Simulation summary

Task: estimate the DFT-r2SCAN result for Si dangling bond with two Si and one O back bonds near the Si(001)/HfO2 interface (0.6 Å into the Si from interface 2, the lower (001) face of Si against HfO2, total charge 0, reaction: Si-H → bare Si + H on a nearby anion) (remark: one path at one site in one model; an end point may not be fully relaxed; the same calculation in HSE06 missed its lab check).
Answer: Ea,fwd 1.56 eV, activation energy for the reverse reaction, Ea,r 0.17 eV and EFS − EIS 1.40 eV